First-principles data

Q: What does DFT-PBEsol give for Nb3CrC2N2 (P3m1) (spins alternating (0001) planes)?
A: The density ρ is 7.823 g/cm³ and the average distance from each atom to its closest neighbor is 2.133 Å.

Task: estimate the DFT-HSE06 result for Rb4ZnCdGeSn (Cm).
Answer: density ρ 3.741 g/cm³, average distance from each atom to its closest neighbor 3.159 Å, cell length a 8.388 Å, lattice constant b 11.31 Å, unit cell dimension c 6.656 Å and conventional unit cell angle β 90.84 degrees

Task: estimate the DFT-r2SCAN result for LiNaRu₂S₆ (C2, no. 5).
Answer: density ρ 3.791 g/cm³, average distance from each atom to its closest neighbor 2.297 Å, cell length a 5.808 Å, lattice constant b 10.29 Å, unit cell dimension c 6.334 Å and conventional unit cell angle β 100.7 degrees

Q: What does DFT-PBEsol give for Ag₅Sn₂ (P4/mmm, no. 123)?
A: The density ρ is 9.317 g/cm³, the average distance from each atom to its closest neighbor is 2.843 Å, the cell length a is 4.225 Å, the unit cell dimension c is 7.756 Å and the average Ag-site bond length (first coordination sphere) is 2.932 Å.